Calculations on NaAgBr2 in P4/mmm with PET-OMAD-S (machine-learned potential) yield an energy of mixing from AgBr and NaBr in the Fm-3m structure of 6.041 meV/atom.